DFT results

We ran r2SCAN molecular dynamics on the recoil ejection of HfCl from the surface of hydroxylated monoclinic HfO2(001), with 7.6 bridging OH per nm², then modified (OH replaced by Cl: 5.7 per nm²) (kick along the outward normal to the group HfCl as a whole with ligands that it shared with its neighbours, which has 4 Hf-O, 1 Hf-Cl and 1 Cl-Hf bonds to the surface and whose Hf lies 2.52 Å below the highest atom, 1.06 nm² cell at 0 K, one trajectory after a recoil of 13.77 eV, the departing fragment being the kicked atoms with any ligands that hung on them, less any that have broken away) (remark: may be off, as the trajectory didn't conserve energy well) and found that its normal kinetic energy of the departing fragment at 247.3 fs is 0.16 eV, its normal kinetic energy of the departing fragment at 414.84 fs is 0.36 eV and its normal kinetic energy of the departing fragment at 575.34 fs is 0.04 eV.